DFT results

r2SCAN meta-GGA predicts that a Re₃VSc₂(0001) slab in R3̄m, No. 166 has a specific surface energy of 2.57 J/m².
r2SCAN meta-GGA predicts that a CdAgBa₃S₃F₃(100) slab in Pmm2, No. 25 has a specific surface energy of 0.80 J/m².
r2SCAN meta-GGA gives the (0001) surface of TaVAuC in P-3m1 a specific surface energy of 1.15 J/m².
r²SCAN+rVV10 gives a GST-124(112̄0) slab in R3m, No. 160 a specific surface energy of 0.50 J/m².